DFT results

Task: estimate the HSE12s result for triclinic GeN<sub>8</sub>Sn<sub>3</sub>Zn<sub>4</sub> in P1 (under 15 GPa).
Answer: calculated smallest valence-to-conduction band gap at the same k-point 2.372 eV

Q: What does DFT-HSE06 give for cubic ZrRhAs (zirconium rhodium arsenide) in F-43m?
A: The calculated smallest valence-to-conduction band gap at the same k-point is 2.000 eV.

Q: What does WC give for cubic Ba<sub>2</sub>GeO<sub>6</sub>Zr in Fm-3m (using the Ba<sub>2</sub>ZrSnO<sub>6</sub> cell parameters)?
A: The calculated smallest valence-to-conduction band gap at the same k-point is 2.890 eV.

Q: What does DFT-HSE06 give for triclinic MgHgIn<sub>2</sub>F<sub>10</sub> (magnesium mercury indium fluoride) in P-1?
A: The calculated smallest valence-to-conduction band gap at the same k-point is 4.491 eV.

Task: estimate the DSH result for BaCaH2O2At2 in Cm.
Answer: calculated smallest valence-to-conduction band gap at the same k-point 4.954 eV

Q: What does DFT-PBEsol give for Cu2InGaS4 in I-4 (+1.5% uniaxial strain along [110], other dimensions held)?
A: The calculated smallest valence-to-conduction band gap at the same k-point is 0.339 eV.

Task: estimate the DFT-HSE06 result for rhombohedral Mg<sub>2</sub>S<sub>3</sub>SeZn<sub>2</sub> in R3m (using the Cd<sub>2</sub>Zn<sub>2</sub>S<sub>3</sub>Se cell parameters).
Answer: calculated smallest valence-to-conduction band gap at the same k-point 2.658 eV

Task: estimate the DFT-HSE06 result for trigonal ordered Hg<sub>0.25</sub>Zn<sub>0.75</sub>S in P3m1.
Answer: calculated smallest valence-to-conduction band gap at the same k-point 1.931 eV

Q: What does DFT-r2SCAN give for Mg3Te2S in Cc (at 0.5 GPa)?
A: The calculated smallest valence-to-conduction band gap at the same k-point is 2.996 eV.

Q: What does DFT (LDA) give for monoclinic Ag<sub>2</sub>HfHgSTe<sub>3</sub> in Cm?
A: The calculated smallest valence-to-conduction band gap at the same k-point is 0.548 eV.

Task: estimate the DFT-HSE06 result for tetragonal ordered Ge<sub>0.75</sub>Si<sub>0.25</sub> in P-4m2 (under 2 GPa).
Answer: calculated smallest valence-to-conduction band gap at the same k-point 1.224 eV

Task: estimate the DFT-HSE06 result for MgAlGaSnAs4 in I-4 (at 4 GPa).
Answer: calculated smallest valence-to-conduction band gap at the same k-point 1.870 eV